DFT results

Compound; Space group; Theory; Result
Hf2Ir2Sn; #127; r²SCAN; "unscreened plasma energy of free electrons 2.88 eV; least unscreened plasma energy over polarisations 2.81 eV; lowest plasmon 14.24 eV; plasmonic quality −ε1/ε2 at 633 nm 0.02; sunlight absorbed by an opaque piece 42 %; daylight through a 10 nm film 24 %"
MgZn4Ga4; #139; r²SCAN; "unscreened plasma energy of free electrons 9.63 eV; lowest plasmon 13.21 eV; plasmonic quality −ε1/ε2 at 633 nm 1.2; sunlight absorbed by an opaque piece 12 %; daylight through a 10 nm film 9 %; width of hyperbolic range 0.00 eV"
SrNiSn2; #62; r²SCAN; "unscreened plasma energy of free electrons 3.54 eV; least unscreened plasma energy over polarisations 2.72 eV; lowest plasmon 12.34 eV; sunlight absorbed by an opaque piece 44 %; daylight through a 10 nm film 31 %; width of hyperbolic range 0.00 eV"
Sr2CaAg4Zn3; P-4m2; r²SCAN; "unscreened plasma energy of free electrons 4.16 eV; least unscreened plasma energy over polarisations 3.47 eV; lowest plasmon 8.97 eV; plasmonic quality −ε1/ε2 at 633 nm 1.4; sunlight absorbed by an opaque piece 24 %; daylight through a 10 nm film 37 %"
LaRh2As2; #12; r²SCAN; "unscreened plasma energy of free electrons 3.82 eV; least unscreened plasma energy over polarisations 3.41 eV; lowest plasmon 12.88 eV; sunlight absorbed by an opaque piece 50 %; daylight through a 10 nm film 32 %; width of hyperbolic range 0.00 eV"
Zr3Ta2C5; #166; r²SCAN; "unscreened plasma energy of free electrons 5.16 eV; lowest plasmon 17.62 eV; sunlight absorbed by an opaque piece 49 %; daylight through a 10 nm film 49 %; width of hyperbolic range 0.00 eV; mean interband ε2 from 800 to 2500 nm 12"
Sr3ScZr2As6; #12; r2SCAN+rVV10; "unscreened plasma energy of free electrons 2.59 eV; least unscreened plasma energy over polarisations 2.01 eV; lowest plasmon 15.53 eV; sunlight absorbed by an opaque piece 61 %; daylight through a 10 nm film 41 %; width of hyperbolic range 0.00 eV"
Y2InAs; #63; r2SCAN+rVV10; "unscreened plasma energy of free electrons 2.91 eV; least unscreened plasma energy over polarisations 1.54 eV; lowest plasmon 13.50 eV; sunlight absorbed by an opaque piece 58 %; daylight through a 10 nm film 38 %; width of hyperbolic range 0.53 eV"
Ti3Pt2Ga; #123; r²SCAN; "unscreened plasma energy of free electrons 3.65 eV; least unscreened plasma energy over polarisations 2.75 eV; lowest plasmon 13.16 eV; plasmonic quality −ε1/ε2 at 633 nm 0.01; sunlight absorbed by an opaque piece 42 %; daylight through a 10 nm film 21 %"
MgCu2-type PrOs2; -; r²SCAN; "unscreened plasma energy of free electrons 4.12 eV; lowest plasmon 14.57 eV; plasmonic quality −ε1/ε2 at 633 nm 0.56; sunlight absorbed by an opaque piece 33 %; daylight through a 10 nm film 13 %; mean interband ε2 from 800 to 2500 nm 52"
Pd6Ag2Sn; #12; r²SCAN; "unscreened plasma energy of free electrons 4.90 eV; least unscreened plasma energy over polarisations 4.52 eV; plasmonic quality −ε1/ε2 at 633 nm 0.46; sunlight absorbed by an opaque piece 35 %; daylight through a 10 nm film 28 %; width of hyperbolic range 0.00 eV"
Ta2NbRh; #131; r²SCAN; "unscreened plasma energy of free electrons 3.80 eV; lowest plasmon 10.41 eV; plasmonic quality −ε1/ε2 at 633 nm 0.06; sunlight absorbed by an opaque piece 34 %; daylight through a 10 nm film 10 %; width of hyperbolic range 0.00 eV"
SrRh; #194; r²SCAN; "unscreened plasma energy of free electrons 4.87 eV; least unscreened plasma energy over polarisations 1.55 eV; lowest plasmon 8.42 eV; interband onset 0.45 eV; plasmonic quality −ε1/ε2 at 633 nm 0.37; sunlight absorbed by an opaque piece 49 %"
PaReAl2; #11; r²SCAN; "unscreened plasma energy of free electrons 2.36 eV; least unscreened plasma energy over polarisations 1.97 eV; lowest plasmon 18.18 eV; sunlight absorbed by an opaque piece 44 %; daylight through a 10 nm film 16 %; width of hyperbolic range 0.00 eV"
CaRh2IrC; #123; r²SCAN; "unscreened plasma energy of free electrons 4.36 eV; least unscreened plasma energy over polarisations 4.12 eV; lowest plasmon 13.28 eV; plasmonic quality −ε1/ε2 at 633 nm 0.00; sunlight absorbed by an opaque piece 44 %; daylight through a 10 nm film 22 %"
Mg2Pt3Si5; #36; r²SCAN; "unscreened plasma energy of free electrons 3.67 eV; least unscreened plasma energy over polarisations 2.14 eV; lowest plasmon 19.53 eV; sunlight absorbed by an opaque piece 44 %; daylight through a 10 nm film 27 %; width of hyperbolic range 0.00 eV"
Li4Hg3Bi; #139; r²SCAN; "unscreened plasma energy of free electrons 5.16 eV; least unscreened plasma energy over polarisations 2.60 eV; lowest plasmon 9.94 eV; plasmonic quality −ε1/ε2 at 633 nm 0.82; sunlight absorbed by an opaque piece 28 %; daylight through a 10 nm film 19 %"
Ca2LaRh; Cmcm; r²SCAN; "unscreened plasma energy of free electrons 1.91 eV; least unscreened plasma energy over polarisations 1.81 eV; lowest plasmon 9.46 eV; plasmonic quality −ε1/ε2 at 633 nm 0.05; sunlight absorbed by an opaque piece 44 %; daylight through a 10 nm film 34 %"
PaPd6In; #123; r²SCAN; "unscreened plasma energy of free electrons 2.11 eV; least unscreened plasma energy over polarisations 1.44 eV; lowest plasmon 10.40 eV; sunlight absorbed by an opaque piece 44 %; daylight through a 10 nm film 15 %; width of hyperbolic range 0.00 eV"
RhGa2Sn; #63; r²SCAN; "unscreened plasma energy of free electrons 4.73 eV; least unscreened plasma energy over polarisations 4.10 eV; lowest plasmon 15.28 eV; plasmonic quality −ε1/ε2 at 633 nm 0.06; sunlight absorbed by an opaque piece 38 %; daylight through a 10 nm film 16 %"
Sc3P2Se; I4/mmm; r²SCAN; "unscreened plasma energy of free electrons 4.33 eV; least unscreened plasma energy over polarisations 4.15 eV; lowest plasmon 1.14 eV; width of clear window above plasmon 0.00 eV; sunlight absorbed by an opaque piece 60 %; daylight through a 10 nm film 44 %"
NiCu; #65; r²SCAN; "unscreened plasma energy of free electrons 5.71 eV; least unscreened plasma energy over polarisations 5.36 eV; plasmonic quality −ε1/ε2 at 633 nm 0.60; sunlight absorbed by an opaque piece 31 %; daylight through a 10 nm film 26 %; width of hyperbolic range 0.00 eV"
Cu3Ag; #15; r²SCAN; "unscreened plasma energy of free electrons 8.45 eV; least unscreened plasma energy over polarisations 8.13 eV; lowest plasmon 8.96 eV; plasmonic quality −ε1/ε2 at 633 nm 1.7; sunlight absorbed by an opaque piece 18 %; daylight through a 10 nm film 44 %"
Mg3RhZn8; #160; r²SCAN; "unscreened plasma energy of free electrons 3.96 eV; least unscreened plasma energy over polarisations 3.90 eV; lowest plasmon 13.01 eV; plasmonic quality −ε1/ε2 at 633 nm 0.22; sunlight absorbed by an opaque piece 34 %; daylight through a 10 nm film 12 %"
ZrAu2Al2; #129; r²SCAN; "unscreened plasma energy of free electrons 4.42 eV; least unscreened plasma energy over polarisations 3.87 eV; lowest plasmon 12.72 eV; sunlight absorbed by an opaque piece 45 %; daylight through a 10 nm film 26 %; width of hyperbolic range 0.00 eV"
La2YGa2; #127; r²SCAN; "unscreened plasma energy of free electrons 2.78 eV; least unscreened plasma energy over polarisations 2.65 eV; lowest plasmon 12.43 eV; plasmonic quality −ε1/ε2 at 633 nm 0.21; sunlight absorbed by an opaque piece 43 %; daylight through a 10 nm film 33 %"
InNb3S6; #193; r²SCAN; "unscreened plasma energy of free electrons 2.25 eV; least unscreened plasma energy over polarisations 2.19 eV; lowest plasmon 20.14 eV; sunlight absorbed by an opaque piece 65 %; daylight through a 10 nm film 36 %; width of hyperbolic range 0.00 eV"
Sr2Ag4Sn3Ge; P-4m2; r²SCAN; "unscreened plasma energy of free electrons 5.08 eV; least unscreened plasma energy over polarisations 4.37 eV; lowest plasmon 11.71 eV; plasmonic quality −ε1/ε2 at 633 nm 1.1; sunlight absorbed by an opaque piece 35 %; daylight through a 10 nm film 54 %"
MgGa2Al; P4/mmm; r²SCAN; "unscreened plasma energy of free electrons 10.81 eV; least unscreened plasma energy over polarisations 10.35 eV; lowest plasmon 14.01 eV; plasmonic quality −ε1/ε2 at 633 nm 1.4; sunlight absorbed by an opaque piece 13 %; daylight through a 10 nm film 9 %"
Pd2AgAu9; #123; r²SCAN; "unscreened plasma energy of free electrons 7.07 eV; least unscreened plasma energy over polarisations 6.99 eV; plasmonic quality −ε1/ε2 at 633 nm 0.59; sunlight absorbed by an opaque piece 30 %; daylight through a 10 nm film 33 %; width of hyperbolic range 0.00 eV"
Fe3Ge; #225; r²SCAN; "unscreened plasma energy of free electrons 6.18 eV; lowest plasmon 21.42 eV; plasmonic quality −ε1/ε2 at 633 nm 0.23; sunlight absorbed by an opaque piece 39 %; daylight through a 10 nm film 21 %; mean interband ε2 from 800 to 2500 nm 9.8"
ScRu6P4; P-6m2; r²SCAN; "unscreened plasma energy of free electrons 3.04 eV; least unscreened plasma energy over polarisations 2.06 eV; lowest plasmon 9.66 eV; sunlight absorbed by an opaque piece 44 %; daylight through a 10 nm film 18 %; width of hyperbolic range 0.16 eV"